SrMnBi2 (I4/mmm, tetragonal) by r2SCAN+rVV10 => DOS(E_F) 0.19 per eV per atom